clean C54-TiSi2(001) slab, surface Ti atom (bonded to 7 Si, and to Ga and C of the adsorbate; level with the adsorbate-free surface's top heavy atom) beside reacted GaMe3 (split into C2H6Ga (on Si and Ti) and CH3 (on Si and Ti)), surface concentration Γ = 0.64 nm⁻²
functional: RPBE ΔSCF on r2SCAN+rVV10 geometries
remark: its lab check passed, but had no case like this; the thin slab distorts; the surface is metastable, as it has a lower form; its calibration, in a metal, may not carry over; other products may be lower
EB(Ti 2p3/2) (EF = 0, calibrated to one experimental line): 453.96 eV

indium gallium zinc oxide in P2/m, Zr at the Ga position, Ga and Zn ordered in rows, charge +1, atom: Ga with 5 O at 1.87 to 2.43 Å, 3.2 Å from the defect
functional: PBEsol ΔSCF on r2SCAN geometries
remark: such values missed their lab check, which had only other elements
EB(Ga 2p) − EB(Ga 2p, perfect crystal): 0.50 eV

the gas-phase ion-pair formation e⁻ + ZnH(SH) → ZnH⁺ + SH⁻ + e⁻
functional: r2SCAN-D4//ωB97X-D3(BJ)
remark: not checked against measurements
reaction threshold energy from thermochemistry at 0 K: 9.50 eV

gas-phase dissociative ionization e⁻ + GeF4(NCMe) → GeF3(NCMe) + F⁺ + 2 e⁻, NCMe: acetonitrile
functional: B2GP-PLYP-D3(BJ)//ωB97X-D3(BJ)
remark: not checked against measurements
reaction threshold energy from thermochemistry at 0 K: 22.64 eV

gas-phase reaction CuCp(py) → CuCp + pyridine, py: pyridine
functional: CCSD(T)//PBE0-D3(BJ)
bond dissociation enthalpy, ΔH_298: 176.4 kJ/mol

beta-Ga2O3 (-312) twin GB
functional: DFT (r2SCAN)
remark: from thin grains and few k-points, so it can be tenths of an eV off; the two grains' band edges are offset, which narrows the gap; a lower structure may exist
EHO − E_VBM(bulk): -0.02 eV
lowest unoccupied level measured from the bulk CBM: -0.12 eV

organosilicate glass (SiCOH) in porous form (methyl:Si = 2:3, cell formula Si27C18O45H54), reaction Si-O + NH3 → Si-NH2 + H-O of one molecule with one Si-O bond, product of the attack on Si with 3 O and 1 C neighbours, at one 1.64 Å bond chosen for a low-lying transition state, the departing O joined to 2 Si at 128° to the bond
functional: r2SCAN+rVV10
remark: the glass is a bond-switching model
q_Bader(attacked Si): 3.12 e
atoms-in-molecules (AIM) net charge of the leaving oxygen: -1.50 e
Bader charge of the molecule-derived N: -1.60 e
transferred-H Bader charge: 0.65 e

gaseous Sn(OMe)4, name: tetramethoxotin
functional: ωB97X-D3(BJ)
central atom–ligand distance d(Sn–O): 1.939 Å
smallest O–Sn–O bond angle: 107 °
largest angle subtended at Sn by two O atoms: 115 °

gaseous OsH⁻, triplet, anion of: osmium monohydride
functional: ωB97X-D3(BJ)
remark: a ground state's spin is unsure
energy of zero-point vibrations: 0.127 eV
harmonic wavenumber (ωe): 2048 cm^-1

gaseous c-C4H3F5, name: 1,1,2,2,3-pentafluorocyclobutane
functional: binary-encounter-Bethe (BEB) theory on Hartree-Fock orbitals with an ωB97M-V threshold
remark: not checked against measurements
Maxwellian-averaged ionization rate coefficient at an electron temperature of 2 eV: 3.8e-17 m³/s
Maxwellian-averaged ionization rate coefficient at an electron temperature of 3 eV: 5e-16 m³/s
Maxwellian-averaged ionization rate coefficient at an electron temperature of 5 eV: 5.3e-15 m³/s
Maxwellian-averaged ionization rate coefficient at an electron temperature of 10 eV: 4.3e-14 m³/s

a-SiO2 with an OH site density of 4.1 sites/nm², reaction OH* + Hthd → thd* + H2O (Hthd = 2,2,6,6-tetramethyl-3,5-heptanedione (enol)), 1.45 nm² supercell, gas pressure 10 Pa
functional: transition-state theory on optB88-vdW//r2SCAN+rVV10
remark: r2SCAN+rVV10 missed its lab check on sticking probabilities; one patch of a glass that a learned potential made; the slab has a lower form
base-10 logarithm of the per-site net rate in s⁻¹ at 150 °C, assuming no competing reactions: -2.2
base-10 logarithm of the per-site net rate in s⁻¹ at 250 °C, assuming no competing reactions: -0.3
base-10 logarithm of the per-site net rate in s⁻¹ at 350 °C, assuming no competing reactions: -0.6
base-10 logarithm of the per-site net rate in s⁻¹ at 450 °C, assuming no competing reactions: -0.8

Sc-substituted m-phase Hf0.5Zr0.5O2 (P21/c) with a Sc cation fraction of 6.25% and a compensating O-vacancy fraction of 1.56%, coherent with the (111) plane of the polar phase at -2% biaxial strain, in its own most stable orientation, one SQS supercell (Hf15Zr15Sc2O63)
functional: HSE06 on r2SCAN+rVV10 geometries
remark: not checked against measurements; the monoclinic phase is strongly distorted
relative energy (polar Pca2_1 film = 0): -20.5 meV per formula unit

SrHgPb in P63mc, r2SCAN structure
functional: LAK + Boltzmann transport with a constant relaxation time
remark: the same calculation in r2SCAN missed its lab check on Hall coefficients for a constant mean free path
295 K ordinary Hall coeff. (low field, B along a, − for electrons, + for holes): -38.0 ×10⁻¹⁰ m³/C
low-field ordinary RH (295 K, H ∥ c): -112 ×10⁻¹⁰ m³/C
orientationally averaged weak-field ordinary Hall coefficient at 295 K: -62.5 ×10⁻¹⁰ m³/C

wurtzite GaN with In on 16.7% of the cation sites, (0001) film at -1% biaxial strain, one quasi-random Ga40In8N48 cell, single domain
functional: DFT (PBEsol)
remark: not checked against measurements
C11: 328 GPa
C12: 137 GPa
C13: 98 GPa
C33: 364 GPa
C44: 80 GPa

reaction Ru(dmbd)(CO)3* → Ru(CH3C(CH2)C(CH2)CH2)(CO)3* + H* on Ru(10-15), dmbd: 2,3-dimethylbutadiene
functional: RPBE//rev-vdW-DF2
remark: this method puts whole depositions too far uphill
reaction energy at infinite separation of the adsorbed species: -0.30 eV

gas-phase dissociation BMe(OtBu) → BMe + OtBu
functional: ωB97M-V//ωB97X-D3(BJ)
remark: not checked against measurements
energy required to break the bond at T = 0 K: 4.62 eV